| Formula | Symmetry | Method | Remark | Formation energy [eV/atom] |
|---|---|---|---|---|
| tetragonal Zr$_2$InAlC | P4/mmm, #123 | r2SCAN | - | -0.45 |
| rhombohedral In$_5$AsSb$_4$ | R3m, #160 | PBEsol+D3(BJ) | doubtful: it includes the strain energy of another functional's geometry | 0.01 |
| Cu2HgIn2SeS4 | Cm | PBEsol | - | -0.43 |
| monoclinic RbKAuP | P2$_1$/m, #11 | HSE06 | doubtful: it includes the strain energy of another functional's geometry | -0.50 |
| orthorhombic AlGa$_2$N$_3$ | Imm2, #44 | PET-OMAD-S (machine-learned potential) | - | -0.90 |
| tetragonal Ta$_2$W$_2$Ag | I4/mmm, #139 | HSE06 | - | 0.25 |
| orthorhombic ZnPt$_2$In | Pmm2, #25 | rMS-RPBEl | - | -0.42 |
| tetragonal Sc$_4$IrAg$_3$ | P4/mmm, #123 | PET-OMat-S (machine-learned potential) | - | -0.48 |
| tetragonal LaNi$_2$B$_2$C | I4/mmm, #139 | vdW-DF | doubtful: it includes the strain energy of another functional's geometry | -0.47 |
| tetragonal Ba$_2$HfTaO$_6$ | P4/mmm, #123 | rMS-RPBEl | doubtful: it includes the strain energy of another functional's geometry | -2.95 |
| VTaC | P21/m | SevenNet-0 (machine-learned potential) | - | -0.46 |
| trigonal Ti$_4$CAs$_2$N | P$\bar{3}$m1, #164 | r²SCAN+SOC | - | -1.25 |
| CdPbF6 | R-3 | RPA@r²SCAN | - | -2.09 |
| La2CCl | R-3m | PBEsol | - | -1.08 |
| monoclinic MgZnCdSe$_2$Te | Cm, #8 | PET-OMAD-S (machine-learned potential) | - | -0.66 |
| orthorhombic Ta$_2$W$_2$CN$_3$ | Pmm2, #25 | MACE-MPA-0 (machine-learned potential) | - | -0.52 |